PBE0-D3(BJ)//ωB97X-D3(BJ) gives the gas-phase dissociative electron attachment e⁻ + MoH2F → MoHF⁻ + H (remark: not checked against measurements) a thermochemical threshold energy at 0 K of 1.21 eV.

PBE0-D3(BJ)//ωB97X-D3(BJ) gives the gas-phase DEA process e⁻ + In(NH2) → In + NH2⁻ (remark: not checked against measurements) a thermochemical threshold energy at 0 K of 2.41 eV.

CCSD(T)//ωB97X-D3(BJ) predicts that the gas-phase electron–LaCl3(NH3) collision process yielding the LaCl2(NH3)⁺ fragment ion, a neutral Cl atom and 2 free electrons (remark: not checked against measurements) has a thermochemical threshold energy at 0 K of 10.73 eV.

B2GP-PLYP-D3(BJ)//ωB97X-D3(BJ) gives dissociative ionization of gaseous TeO2(OH) by electron impact to give TeO2 + OH⁺ + 2 e⁻ (remark: not checked against measurements) a thermochemical threshold energy at 0 K of 14.21 eV.

CCSD(T)//ωB97X-D3(BJ) gives the gas-phase dissociative electron attachment e⁻ + CFBr2 → CBr2 + F⁻ (remark: not checked against measurements) a thermochemical threshold energy at 0 K of 0.78 eV.

B2GP-PLYP-D3(BJ)//ωB97X-D3(BJ) predicts that the gas-phase dissociative electron attachment e⁻ + AgCl(CNMe) → Ag(CNMe) + Cl⁻ (CNMe: methyl isocyanide) (remark: not checked against measurements) has a thermochemical threshold energy at 0 K of 1.03 eV.

B2GP-PLYP-D3(BJ)//ωB97X-D3(BJ) predicts that the process BeF(g) + e⁻ → Be(g) + F⁺(g) + 2e⁻ (remark: not checked against measurements) has a thermochemical threshold energy at 0 K of 23.24 eV.

PBE0-D3(BJ)//ωB97X-D3(BJ) predicts that the gas-phase ion-pair formation e⁻ + MoCl4(OEt) → MoCl4⁻ + OEt⁺ (rearranged) + e⁻ (remark: not checked against measurements) has a thermochemical threshold energy at 0 K of 5.87 eV.

PBE0-D3(BJ)//ωB97X-D3(BJ) gives the dissociative (e,2e) reaction of gas-phase SiHFI2 leading to neutral SiFI2 and the H⁺ ion (remark: not checked against measurements) a thermochemical threshold energy at 0 K of 17.15 eV.

PBE0-D3(BJ)//ωB97X-D3(BJ) predicts that the gas-phase dissociative ionization e⁻ + NbO(OH) → NbO⁺ + OH + 2 e⁻ (remark: not checked against measurements) has a thermochemical threshold energy at 0 K of 11.76 eV.

PBE0-D3(BJ)//ωB97X-D3(BJ) predicts that the gas-phase dissociative electron attachment e⁻ + As(O)H2 → AsH2⁻ + O (remark: not checked against measurements) has a thermochemical threshold energy at 0 K of 2.14 eV.

PBE0-D3(BJ)//ωB97X-D3(BJ) predicts that the dissociative (e,2e) reaction of gas-phase CrO2Cl(NH2) leading to neutral CrO2(NH2) and the Cl⁺ ion (remark: not checked against measurements; the double hybrid and the other functionals disagree) has a thermochemical threshold energy at 0 K of 16.00 eV.